crystal & symmetry & theory & remark & result \\
\hline
SnGe$_{2}$S$_{6}$ & C2/c, No. 15 & DFT (r2SCAN) & - & static dielectric constant 8.9 \\
Mo$_{3}$Te$_{2}$SSe$_{3}$ & Cm, No. 8 & r²SCAN+SOC & doubtful & electron band mass 0.62 m_0 \\
Au$_{6}$VTa & Cmmm, No. 65 & HSEsol & - & calculated energy gap 0.00 eV \\
ScLiTe$_{2}$ & P3m1, No. 156 & DFT (PBEsol) & without LO-TO splitting & ω$_{max}$(Γ) 337 cm-1 \\